Computed values

RPBE//rev-vdW-DF2 predicts that Rh(CH2CCH2) adsorbed on Si-terminated MnP-type RhSi(011) (axes b < a < c) (remark: the same calculation in rev-vdW-DF2 missed its lab check) has a reaction energy of formation from solid rhodium, gaseous CH4 and gaseous H2 of 3.97 eV.
HSE06 (partly with r²SCAN force constants) + T-matrix and Boltzmann transport predicts that a zinc-on-silicon substitution in beta-Si3N4 (defects of charge -2, no scattering by free electrons or holes, mean over crystal directions) (remark: the same calculation in r2SCAN missed its lab check on dopants that give free carriers; the defect's scattering is probably a little low; may not be converged in the phonon mesh; this method makes the pure crystal's conductivity far too high; a defect's relative effect may be much too large) has a defect concentration nd that lowers κL by 10% at 300 K of 3.1e+18 per cm³ and a defect concentration nd that lowers κL by 50% at 300 K of 4.8e+19 per cm³.
transition-state theory with Eckart tunneling on PW6B95-D3(BJ)//ωB97X-D3(BJ) predicts that the gas-phase reaction HF + SiH(OSiH3)3 → H2 + SiF(OSiH3)3 (second reactant: a molecular model of a hydride; surface modeled: silica) (remark: not checked against measurements) has a log10 of the bimolecular rate constant in cm³/(molecule·s) at 100 °C (high-pressure limit) of -29.0, a log10 of the bimolecular rate constant in cm³/(molecule·s) at 200 °C (high-pressure limit) of -25.6, a log10 of the bimolecular rate constant in cm³/(molecule·s) at 300 °C (high-pressure limit) of -23.4 and a log10 of the bimolecular rate constant in cm³/(molecule·s) at 400 °C (high-pressure limit) of -21.8.
LDA gives Ga-doped rutile TiO2 with 2 Ga replacing Ti and 2 interstitial Li per 8 formula units (stress-free C2 cell, most stable atomic arrangement found, axes from the ideal rutile unit cell (a ≤ b)) (remark: not checked against measurements; functionals give different forms of the rutile cell) an a-axis length of 4.561 Å, a length of lattice vector b of 4.721 Å, a c of 2.893 Å, a V_cell/Z of 31.15 Å3 and a maximum absolute deviation of the lattice angles α, β, γ from 90° of 0.2 °.